First-principles data

compound & case & functional & remark & binding energy (positive if bound) relative to 2 separate atoms of interstitial H 8.6 Å into the Ge (Fermi level at the VBM of Ge) [eV] & binding energy (positive if bound) relative to 2 separate atoms of interstitial H 8.6 Å into the Ge (Fermi level at mid-gap of Ge) [eV] & binding energy (positive if bound) relative to 2 separate atoms of interstitial H 8.6 Å into the Ge (Fermi level at the CBM of Ge) [eV] \\
\hline
a regular Ge-Ge bond with added 2 H near the interface of GeO2 on Ge(001) (model 2) & 0.0 Å into the Ge from interface 1 & r2SCAN & one site in one model; the defect moves or rebonds away from this site; not checked against measurements & 2.99 & 3.25 & 3.16 \\